DFT results

Ge(111) capped by a monolayer of Br, one on each topmost Ge, etch step (*Ge)3GeBr + H2O(g) → (*Ge)2GeBr(OH) + *GeH (H2O breaking the Ge-Ge back bond), surface area of 1.25 nm² per cell / r2SCAN+rVV10 / bond length of the newly formed Ge–O bond in the product state: 1.79 Å / bond length of the newly formed Ge–H bond in the product state: 1.56 Å